Simulation summary

compound, space group, theory, remark, formation energy per atom [eV/atom]
Zr5Sn, No. 65, PET-OMat-S (machine-learned potential), -, -0.2
ordered GeS1.5Te0.5, No. 31, OFR2, doubtful: it includes the strain energy of another functional's geometry, -0.1
Au4CuSn3, Pmm2, optPBE-vdW, -, -0.1
Nb2H, C222, LDA, -, -0.3
MoPd2, I4/mmm, GGA-PBEsol, -, 0.0
CrFeCoPb, No. 216, PET-OMat-S (machine-learned potential), -, 0.5
MgBeZn2S4, No. 156, TM, doubtful: the cell isn't fully relaxed, -1.0
Ti2Si3, P63/mmc, GGA-PBEsol, -, -0.4
Cs2LaBiTe4, No. 10, r²SCAN, -, -1.2
NaLi2AgHfS4, No. 111, r²SCAN, -, -1.3
AlB3P2As2, No. 35, PET-MAD-S 1.6 (machine-learned potential), -, -0.1
VCrIr3Co3, P-6m2, mBEEF, doubtful, -0.2
Ag3SbS2TeSe, No. 1, GGA-PBEsol, -, -0.1
LiScI4, No. 10, r²SCAN, doubtful: it includes the strain energy of another functional's geometry, -1.6
CdPbBr6, No. 148, r²SCAN, -, -0.8
BeNa2SiSe4, No. 82, LDA, -, -0.8